Simulation summary

| Formula | Symmetry | Case | Theory | Ionization potential [eV] |
|---|---|---|---|---|
| BiIrSe | P213 | (210) surface | r²SCAN | 4.66 |
| alpha-NaOH | - | (010) slab | r2SCAN+rVV10 | 4.27 |
| TaVO5 (tantalum vanadium oxide) | P2/c, #13 | (100) slab | r2SCAN+U+rVV10 | 9.28 |
| Zn3CrN4 (zinc chromium nitride) | Pmn21, #31 | (010) slab, spin-paired calculation | r²SCAN | 5.23 |